Pca21-phase Hf0.5Zr0.5O2 with Mo on 12.5% and vacancies on 6.25% of the cation sites, the vacancies compensating the dopant charge, cell and ions relaxed to zero stress, single Zr14Hf12Mo4O64 SQS cell by r²SCAN+rVV10 -> mean Born effective charge of Mo 6.71 e, mean Born effective charge of Hf 5.36 e, mean Born effective charge of Zr 5.43 e, mean Born effective charge of O -2.61 e